At the r2SCAN-D4//ωB97X-D3(BJ) level, the gas-phase ion-pair formation e⁻ + GeMe(OMe)2 → GeMe(OMe)⁺ + OCH3⁻ + e⁻ (remark: not checked against measurements) shows a thermochemical reaction threshold ΔE(0 K) of 8.82 eV. At the r2SCAN ΔSCF on r2SCAN+rVV10 geometries level, a surface W atom (bonded to 10 W, and to O of the adsorbate; 0.3 Å above the adsorbate-free surface's top heavy atom) beside the adsorbed product of the step MoOCl4 → MoOCl3* + Cl* on bare W(110) (coverage 0.88 per nm²) (remark: its lab check passed, but had no case like this; not fully relaxed in its magnetic state; the product may have lower forms) shows a W 4f7/2 core-level binding energy relative to E$_F$ (calibrated against one experimental peak) of 31.76 eV, a ΔBE(W 4f7/2) vs. the substrate peak of 0.37 eV, a W 4f7/2 BE shift from the substrate line (initial-state part only) of 0.47 eV and a final-state contribution to the W 4f7/2 core-level shift relative to the substrate peak of -0.10 eV. At the r2SCAN-D4//ωB97X-D3(BJ) level, the gas-phase dissociative ionization e⁻ + La(vinyl)Cl2 → LaCl2 + C2H3⁺ + 2 e⁻ (remark: not checked against measurements) shows a thermochemical reaction threshold ΔE(0 K) of 11.95 eV. According to PBE0-D3(BJ)//ωB97X-D3(BJ), the gas-phase dissociative ionization e⁻ + Nb(NtBu)Br3 → Nb(NtBu)Br2 + Br⁺ + 2 e⁻ (remark: not checked against measurements) has a thermochemical reaction threshold ΔE(0 K) of 15.68 eV. At the r2SCAN+rVV10 level, one Pt atom on free-standing monolayer 1T-TiS2 with one S vacancy in the upper face (where it lands from above) (remark: this method missed its lab check) shows an out-of-plane position relative to the sheet center plane of 1.50 Å. According to PBE0-D3(BJ), gaseous YCp2H has a shortest Y–C bond distance between the central atom and a ligand of 2.615 Å, a longest center-to-ligand Y-C distance of 2.625 Å, a d_Y-H (central atom-ligand bond) of 2.005 Å, a central Y atomic charge from intrinsic atomic orbitals of 1.20 e and a QTAIM charge on the central Y of 1.95 e. According to HSE06 on r2SCAN geometries, an O atom (bonded to 1 In, 1 Ga and 2 Zn; 2.88 Å from the defect) at an O vacancy (charge +2; the missing O was bonded to 1 In, 1 Ga and 2 Zn; nearest metals Zn at 2.1 Å, Zn at 2.3 Å, In at 2.5 Å, Zn at 3.0 Å and Ga at 3.1 Å) in amorphous phase of InGaZnO$_4$ (3 K/ps quench) (remark: such values missed their lab check; a learned potential made the glass; includes a lasting rearrangement of the glass; the sign means little, as η is near 1) has a ¹⁷O NMR quadrupolar coupling parameter C_Q of -2.03 MHz. At the HSE06 level, the $\mathrm{Ar_{i}}$ defect in ordered In$_{0.125}$Al$_{0.875}$N (space group No. 8) (ordered alloy, chemical potentials referenced to the elemental phases) (remark: a lower state may be missing; not checked against measurements) shows a defect formation energy with E$_F$ halfway between the VBM and CBM of 9.53 eV, a favoured charge state with the Fermi energy at the middle of the band gap of 0.00 e, a formation energy in the +2 charge state with the Fermi level at the valence band maximum of 6.91 eV, a formation energy in the +1 charge state with the Fermi level at the valence band maximum of 7.51 eV and a formation energy in the 0 charge state with the Fermi level at the valence band maximum of 9.53 eV. At the HISS level, a N3≡Si• dangling bond near the Si$_3$N$_4$/Al$_{0.25}$Ga$_{0.75}$N polar-face interfaces (5.1 Å into the amorphous Si3N4 from interface 2, the N face, (000-1), of Al0.25Ga0.75N against Si3N4, total charge 0, reaction: Si• + HF → Si-F + H) (remark: one path at one site in one model; the start was held apart, and is no minimum; a higher saddle may be missing; more than one step, with one saddle converged; the path dips below its start; not checked against measurements) shows a forward reaction barrier of 0.38 eV. At the ωB97X-D3(BJ) level, the bimolecular gas-phase exchange SiH$_2$Cl$_2$ + AlI$_3$ → SiH$_2$ClI + AlClI$_2$ shows a Si-I bond length in the first product (bond formed by the reaction) of 2.41 Å, a BO_Mayer(Si–I) of the new bond in product 1 of 1.18 and a partial atomic charge (Hirshfeld) on Si in product 1 of 0.30 e. According to optB88-vdW//rev-vdW-DF2, the surface reaction SiH$_3$SiH$_2$SiH$_2$_ads → SiH$_3$SiH$_2$_ads + SiH$_2$_ads on CoSi$_2$(111), Si termination (remark: the same calculation in rev-vdW-DF2 missed its lab check; a pose with a barely broken bond is lower) has an activation energy from the adsorbed reactant of 0.29 eV. At the PBEsol on rescaled r2SCAN geometries level, cleavage through a sheet of interstitial N in the (0001) plane of ruthenium (Ru) (space group No. 194) (N coverage 3.95 atoms nm⁻² or 1 per 4 primitive 1×1 cells, no net cell charge, cleavage through a 2.13 Å interlayer gap) (remark: not checked against measurements) shows a change in relaxed ideal work of fracture per N atom (energy at the new surface minus that in the bulk, negative if embrittling) of -2.92 eV, a relative shift of the relaxed separation work from the pure-crystal value of -30.4 % and a relaxed cleavage energy (sum over both faces) of 4.26 J/m2. According to r2SCAN, B on Al's site next to Si on Al's site in wurtzite AlN (space group P63mc) (charge +1) (remark: such values missed their lab check) has an initial-state shift in N 1s core-electron binding energy (ΔCEBE) from its perfect-crystal value, for a single atom 3.4 Å from the defect center of 1.01 eV. At the HSE06 level, the $\mathrm{Fe_{Hf}}$ defect in ordered Hf$_{0.5}$Zr$_{0.5}$O$_2$ (space group No. 7) (polar orthorhombic phase, Hf and Zr in alternate (001) planes, charge -1, spin 5/2, about C1 symmetry, nucleus: O with 1 Fe at 1.97 Å, 1 Hf at 2.14 Å and 1 Zr at 2.14 Å, 1.97 Å from the atom with the most spin) shows an oxygen-17 hyperfine interaction tensor eigenvalue closest to zero of -8.85 MHz, a ¹⁷O HFC principal value A$_{ii}$ (second largest in magnitude) of -10.8 MHz, a ¹⁷O HFC principal value A$_{ii}$ (greatest in magnitude) of -16.4 MHz and a core-polarisation term of the isotropic ¹⁷O HFCC of 3.73 MHz. At the optB88-vdW//rev-vdW-DF2 level, *TiNI$_2$ + *H → *TiNI + *HI on the mixed N/Ti-terminated TiN(100) surface (remark: this method puts whole depositions too far uphill) shows an energy of reaction with all species adsorbed separately of 2.33 eV. At the PBEsol on rescaled r2SCAN geometries level, a free-standing 1.75 nm thick (0001) film of molybdenum phosphide (MoP) (space group No. 187) (11 atomic planes, Mo termination on each side, ordered F adsorption on the top surface at 5.5 atoms nm⁻², [11$\bar{2}$0] transport at 300 K) (remark: not checked against measurements) shows a ballistic conductance per unit width of 12.7 G₀/nm, a ballistic conductance per unit area of 0.566 ×10¹⁵ S/m², a bulk-normalized ballistic conductance per area of 0.901, an electrical conductivity normalized to the bulk value for the same constant relaxation time of 0.515 and a ballistic conductance relative to the clean film along the same crystal direction of 0.907. According to HISS, H interstitial in amorphous Ga$_2$O$_3$ (structure 2, 180 atoms per cell, E$_F$ = E$_C$, μ = ½E(H$_2$)) (remark: a learned potential made the glass; not checked against measurements; includes a lasting rearrangement of the glass) has a formation energy E$_f$ at the most favorable site for OH with two neighboring trapped electrons at charge -1 of -0.20 eV. At the harmonic transition-state theory on optB88-vdW//rev-vdW-DF2 level, the dissociation step *RhH(CO) → *RhH + *CO on the (111) facet of Rh (remark: the same calculation in rev-vdW-DF2 missed its lab check on barriers) shows a log10(k$_f$/s⁻¹) at 200 °C of 10.6, a log10(k$_f$/s⁻¹) at 300 °C of 11.1, a log10(k$_f$/s⁻¹) at 400 °C of 11.4 and a log10 k$_b$ (s⁻¹ per site, unit coverages) at 300 °C of 11.3. According to PBE0-D3(BJ)//ωB97X-D3(BJ), cleavage of the InCl$_2$–OCH$_2$CF$_3$ bond in gas-phase InCl$_2$(OCH$_2$CF$_3$) (remark: not checked against measurements) has a ΔE$_{diss}$(0 K) of 2.89 eV. According to HSE06, the $\mathrm{K_{C}}$ defect in 4H-silicon carbide (substitutional site 2b, coordination number 4 with Si ligands, mean bond length at the site 1.88 Å) (remark: a lower state may be missing; the host's gap may be too narrow) has a (+/2+) CTL above the VBM of 1.44 eV and a (+/2+) CTL below the CBM of 1.70 eV. According to PBE0-D3(BJ)//ωB97X-D3(BJ), the gas-phase dissociative electron attachment e⁻ + AuMe(PF3) → AuMe + PF3⁻ (remark: not checked against measurements) has a thermochemical reaction threshold ΔE(0 K) of 1.73 eV. According to HSE06, wurtzite GaN with Mg on 12.5% of the cation sites and Zr on 12.5% of the cation sites (stress-free, one quasi-random Ga36Mg6Zr6N48 cell) (remark: not checked against measurements) has a piezoelectrically stiffened longitudinal sound velocity along the c axis of 7.21 km/s. According to r2SCAN, an interstitial O2 molecule in amorphous In-Ga-Zn oxide (In:Ga:Zn = 5:1:6) (charge -1, as a superoxide ion, with O bonded to Zn at 2.25 Å, Zn at 2.49 Å, and O bonded to Zn at 2.13 Å, Zn at 2.39 Å) (remark: a learned potential made the glass) has an interatomic distance in the O–O bond of 1.342 Å, a highest harmonic vibrational frequency of the defect atoms (host fixed) of 1111 cm^-1 and a mean q$_{Bader}$ of that O of -0.44 e. According to rev-vdW-DF2, solid Dy(iPr-guan)3 (molecular crystal, space group P$\bar{1}$, Z = 2 in the primitive cell) (remark: this method missed its lab check on differences between like compounds; probably too high, as the crystal has no thermal expansion or disorder) has an entropy of sublimation at 298 K and 1 bar of 260 J/(mol K).